{"compound": "rhombohedral ScCr2AlS6", "space_group": "No. 146", "system": "point defect Cd_{Al}, 1-in-4 replacement", "method": "r²SCAN+rVV10", "net spin magnetic moment per cell [μ_B]": 23, "maximum site-projected spin moment [μ_B]": 2.865}
{"compound": "tetragonal ScSbSe", "space_group": "No. 129", "method": "GGA-PBEsol", "lowest zone-centre optic mode frequency (negative when imaginary) [cm⁻¹]": 47.46}
{"compound": "trigonal Sr3Ti2AlO9", "space_group": "No. 164", "system": "neutral point defect Vac_{O} (next to 1 Al and 1 Ti), relative to the pure elements, supercell of 45 atoms", "method": "SevenNet-0 (machine-learned potential)", "formation energy E_f [eV]": -0.50}
{"compound": "rhombohedral CuAlF6", "space_group": "No. 148", "system": "(11-20) surface, 9.7-Å-thick slab", "method": "r²SCAN", "electron affinity [eV]": 9.77}
{"compound": "trigonal HgB2C8N8", "space_group": "No. 164", "system": "neutral point defect Vac_{B}, 38-atom supercell", "method": "MS0", "net spin magnetic moment per cell [μ_B]": 1.003, "maximum site-projected spin moment [μ_B]": 0.688}
{"compound": "Cd4S3Te", "space_group": "R3m", "system": "(11-20) surface, 6.3 Å film", "method": "r²SCAN", "ionization potential (IP) [eV]": 5.86}
{"compound": "tetragonal Ba3NiN2O", "space_group": "No. 123", "system": "point defect P_{N}, 1-in-8 replacement", "method": "HSE", "remark": "doubtful: the cells may be in different spin or electronic states, so their differences needn't come from the stated change", "calculated largest energy gap near the Fermi level [eV]": 1.561, "calculated HOMO-LUMO energy gap ΔE_HL [eV]": 1.561, "net spin magnetic moment per cell [μ_B]": 4}
{"compound": "Mg2Si", "space_group": "Pnma", "system": "Ba substituting for Mg (12-fold site), 1 in 16", "method": "rev-vdW-DF2", "average DOS within approximately ±0.4 eV of the Fermi level [states/eV per atom]": 0.247}
{"compound": "trigonal Sr3Mg2Cu2As4", "space_group": "No. 164", "system": "point defect In_{Mg}, x_In = 12.5%", "method": "r²SCAN", "lattice constant a [Å]": 4.317, "cell parameter along the c axis [Å]": 16.04, "doped-site bond distance d_avg, averaged over the 4 nearest neighbours [Å]": 2.691, "relative variation of the volume per atom [%]": 0.371}
{"compound": "Al8P5Sb3", "space_group": "Amm2", "system": "Si substituting for P (site 1 of 4), 1 in 20", "method": "HSE", "substitution energy [eV]": 2.27}
{"compound": "tetragonal AgZn2Ga", "space_group": "No. 123", "system": "point defect Co_{Zn}, 1-in-16 replacement", "method": "PET-OMat-S (machine-learned potential)", "substitution energy [eV]": 0.13}
{"compound": "rhombohedral Cd2Zn2Se3Te", "space_group": "No. 160", "method": "HSE", "lattice constant a [Å]": 4.266, "cell parameter along the c axis [Å]": 41.91, "mass density [g/cm3]": 5.430, "average nearest-neighbor distance [Å]": 2.576, "shortest nearest-neighbor distance [Å]": 2.461}
{"compound": "hexagonal Ti3C2As", "space_group": "No. 194", "system": "neutral point defect Vac_{Ti} (6-fold site), 48-atom supercell", "method": "r²SCAN", "average outward displacement of the defect's nearest neighbors [Å]": 0.098, "largest displacement magnitude among host-lattice atoms [Å]": 0.099}
{"compound": "rhombohedral Sc3Rh4Zn", "space_group": "No. 166", "method": "GGA-PBEsol", "elastic stiffness constant C33 [GPa]": 255.5, "elastic stiffness constant C44 [GPa]": 64.06, "ν_VRH": 0.321, "polycrystalline longitudinal elastic wave velocity v_l [km/s]": 5.481, "polycrystalline shear wave velocity [km/s]": 2.815, "θ_D from elastic constants [K]": 378.1}
{"compound": "trigonal BaPtTeO6", "space_group": "No. 149", "system": "(11-20) surface, 10.5-Å-thick slab", "method": "HISS", "remark": "doubtful: the cells may differ in a second way, such as a distortion that only some of them made, so their differences needn't come from the stated change", "electron affinity [eV]": 3.96}
{"compound": "L12 Fe3Pt", "space_group": "Pm-3m", "system": "Mg substituting for Pt, 1 in 8", "method": "PBEsol+DMFT", "largest screened d-shell local moment in the paramagnetic phase [μ_B]": 2.270, "largest unscreened (instantaneous) d-shell local moment [μ_B]": 2.625}